Calculated properties

RPBE gives bulk diffusion of Ga in fcc Al (remark: the same calculation in r2SCAN missed its lab check) an activation enthalpy of diffusion, including any defect formation enthalpy of 1.17 eV.
DFT (r2SCAN) gives Ru self-diffusion along the (11-24)[1-100] symmetric tilt grain boundary in hcp Ru (remark: this method missed its lab check) a diffusion activation energy along [1$\bar{1}$00], including any defect formation of 3.19 eV, a diffusion activation energy along [22$\bar{4}$$\bar{3}$], including any defect formation of 2.76 eV and a change in diffusion activation energy from bulk to boundary (direction of lowest activation energy) of -2.51 eV.
DFT (r2SCAN) predicts that Mo self-diffusion along the Σ19 (116)[1-10] symmetric tilt grain boundary in bcc Mo (remark: this method missed its lab check; may depend on the cell's width) has a diffusion activation energy along [33$\bar{1}$], including any defect formation of 3.13 eV and a change in diffusion activation energy from bulk to boundary (direction of lowest activation energy) of -3.26 eV.
DFT (PBEsol) gives Rh self-diffusion along the coincidence interface of Rh(111) with N-terminated wurtzite AlN(000-1) (matched at 4:3 surface cells, rotated by 30°, AlN strained by -0.1% and -0.1%) (remark: the same calculation in r2SCAN missed its lab check; an idealized interface; may depend on the cell's width) a diffusion activation energy along [$\bar{1}$01], including any defect formation of 2.36 eV, a diffusion activation energy along [1$\bar{2}$1], including any defect formation of 2.36 eV and a change in diffusion activation energy from bulk to boundary (direction of lowest activation energy) of -1.72 eV.
DFT (PBEsol) predicts that Pd diffusion along the Σ5 (310)[001] symmetric tilt grain boundary in fcc Au (remark: the same calculation in r2SCAN missed its lab check) has a diffusion activation energy along [001], including any defect formation of 1.16 eV and a diffusion activation energy along [1$\bar{3}$0], including any defect formation of 1.27 eV.
RPBE predicts that host-atom diffusion in bulk Cu (remark: the same calculation in r2SCAN missed its lab check) has an activation enthalpy of diffusion, including any defect formation enthalpy of 1.69 eV.
DFT (PBEsol) predicts that Ir self-diffusion along the coincidence interface of Ir(111) with TiN(001) (matched at 16:11 surface cells, rotated by 4.3°, TiN strained by 3.6% and 0.3%) (remark: the same calculation in r2SCAN missed its lab check; an idealized interface) has a diffusion activation energy along [$\bar{1}$01], including any defect formation of 2.77 eV, a diffusion activation energy along [1$\bar{2}$1], including any defect formation of 2.77 eV and a change in diffusion activation energy from bulk to boundary (direction of lowest activation energy) of -1.93 eV.
DFT (PBEsol) predicts that Mo self-diffusion along the coincidence interface of Mo(110) with bcc Ta(110) (matched at 9:8 surface cells, rotated by 19.5°, Ta strained by 1.1% and 1.1%) (remark: the same calculation in r2SCAN missed its lab check; an idealized interface; metastable, as the host can rebuild around the defect; an atom of the conductor has entered the other material) has a diffusion activation energy along [$\bar{1}$11], including any defect formation of 4.60 eV and a diffusion activation energy along [1$\bar{1}$2], including any defect formation of 4.60 eV.
RPBE gives Ru self-diffusion along the coincidence interface of Ru(0001) with Ta-terminated WC-type TaN(0001) (matched at 16:13 surface cells, rotated by 13.9°, TaN strained by 2.2% and 2.2%) (remark: the same calculation in r2SCAN missed its lab check; an idealized interface) a diffusion activation energy along [2$\bar{1}$$\bar{1}$0], including any defect formation of 3.49 eV, a diffusion activation energy along [01$\bar{1}$0], including any defect formation of 3.49 eV and a change in diffusion activation energy from bulk to boundary (direction of lowest activation energy) of -1.42 eV.
RPBE predicts that Ir self-diffusion along the Σ5 (001) twist grain boundary in fcc Ir (remark: the same calculation in r2SCAN missed its lab check) has a diffusion activation energy along [310], including any defect formation of 2.07 eV and a diffusion activation energy along [$\bar{1}$30], including any defect formation of 2.07 eV.
RPBE predicts that W self-diffusion along the Σ9 (114)[1-10] symmetric tilt grain boundary in bcc W (remark: the same calculation in r2SCAN missed its lab check) has a diffusion activation energy along [1$\bar{1}$0], including any defect formation of 2.39 eV, a diffusion activation energy along [22$\bar{1}$], including any defect formation of 3.13 eV and a change in diffusion activation energy from bulk to boundary (direction of lowest activation energy) of -2.49 eV.
DFT (r2SCAN) gives diffusion of Ag atoms along a Σ9 (221)/[1$\bar{1}$0] symmetric tilt grain boundary in FCC Ag (remark: this method missed its lab check) a diffusion activation energy along [1$\bar{1}$0], including any defect formation of 0.71 eV and a diffusion activation energy along [11$\bar{4}$], including any defect formation of 0.71 eV.